Computed values

Calculations on Si: silicon with 2 Si removed, in charge state −1, structure b60836 with DFT-r2SCAN yield a relative energy (starting structure = 0) of -1.74 eV. Calculations on HfO2: polar orthorhombic HfO2 with 1 O, 1 Zr and 1 H added, and 1 Hf removed, in charge state −2, structure 6d1573 with PBEsol yield a relative energy (starting structure = 0) of -0.01 eV.